DFT results

TiNb2WN4 (P3m1) by PET-OMAD-S (machine-learned potential) -> shear modulus (Hill average) 189.1 GPa, Young's modulus (Hill average) 468.8 GPa, elastic constant C11 541.0 GPa, elastic constant C12 161.2 GPa, elastic constant C13 166.0 GPa, elastic constant C33 638.8 GPa
Ca3MgRh4N4 (I-42m) by PET-MAD-S 1.6 (machine-learned potential) -> shear modulus (Hill average) 56.06 GPa, Young's modulus (Hill average) 146.6 GPa, highest zone-centre vibration of the computed cell 816.5 cm⁻¹, energy of mixing from CaRhN and MgRhN in the P42/mmc structure -0.896 meV/atom, Poisson's ratio (Hill average) 0.307, longitudinal speed of sound in a polycrystal 5.979 km/s
CuInS2 (R3m) by PBEsol -> shear modulus (Hill average) 22.64 GPa, Young's modulus (Hill average) 61.39 GPa, energy relative to the I-42d structure 63.97 meV/atom, Poisson's ratio (Hill average) 0.356, longitudinal speed of sound in a polycrystal 4.565 km/s, transverse speed of sound in a polycrystal 2.161 km/s
Mg4ZnO5 (I4/m) by rigid-ion Morse (force field) -> shear modulus (Hill average) 103.2 GPa, Young's modulus (Hill average) 258.1 GPa, elastic constant C11 305.1 GPa, elastic constant C12 104.2 GPa, elastic constant C13 108.5 GPa, elastic constant C33 298.5 GPa
MoWAu8 (Cmmm) by PET-MAD-S 1.6 (machine-learned potential) -> shear modulus (Hill average) 29.40 GPa, Young's modulus (Hill average) 82.01 GPa, Poisson's ratio (Hill average) 0.395, longitudinal speed of sound in a polycrystal 3.078 km/s, transverse speed of sound in a polycrystal 1.283 km/s, elastic Debye temperature 167.2 K
CsK3H4O4 (P1) by r2SCAN -> shear modulus (Hill average) 11.10 GPa, Young's modulus (Hill average) 28.74 GPa, highest zone-centre vibration of the computed cell 3647 cm⁻¹, energy of mixing from CsHO and KHO in the Cmc21 structure 22.35 meV/atom, Poisson's ratio (Hill average) 0.295, longitudinal speed of sound in a polycrystal 3.622 km/s
Ba2Zn2SiGe (P-6m2) by PET-MAD-S 1.6 (machine-learned potential) -> shear modulus (Hill average) 33.27 GPa, Young's modulus (Hill average) 80.95 GPa, elastic constant C11 100.5 GPa, elastic constant C12 18.57 GPa, elastic constant C13 28.46 GPa, elastic constant C33 77.39 GPa
Ta2NiAl3 (P63/mmc) by SevenNet-l3i5 (machine-learned potential) -> shear modulus (Hill average) 76.83 GPa, Young's modulus (Hill average) 197.9 GPa, elastic constant C11 248.8 GPa, elastic constant C12 98.06 GPa, elastic constant C13 98.11 GPa, elastic constant C33 319.4 GPa
LiSr2AgO4 (P4/mmm) by MACE-MPA-0+D3(BJ) (machine-learned potential) -> shear modulus (Hill average) 49.78 GPa, Young's modulus (Hill average) 125.3 GPa, elastic constant C11 216.4 GPa, elastic constant C12 47.12 GPa, elastic constant C13 26.07 GPa, elastic constant C33 158.7 GPa
yttrium oxide fluoride (YOF) (Pnma) by PET-OMAD-S (machine-learned potential) -> shear modulus (Hill average) 48.29 GPa, Young's modulus (Hill average) 124.1 GPa, Poisson's ratio (Hill average) 0.285, longitudinal speed of sound in a polycrystal 5.605 km/s, transverse speed of sound in a polycrystal 3.075 km/s, elastic Debye temperature 429.4 K
Mg2Cd2SSe2Te (Amm2) by PET-OMat-S (machine-learned potential) -> shear modulus (Hill average) 14.77 GPa, Young's modulus (Hill average) 39.74 GPa, Poisson's ratio (Hill average) 0.345, longitudinal speed of sound in a polycrystal 3.843 km/s, transverse speed of sound in a polycrystal 1.870 km/s, elastic Debye temperature 203.5 K
ordered Si0.5Sn0.5 (Pmma) by PET-OMAD-S (machine-learned potential) -> shear modulus (Hill average) 25.04 GPa, Young's modulus (Hill average) 65.71 GPa, Poisson's ratio (Hill average) 0.312, Vickers hardness (empirical estimate) 3.781 GPa, longitudinal speed of sound in a polycrystal 4.477 km/s, transverse speed of sound in a polycrystal 2.340 km/s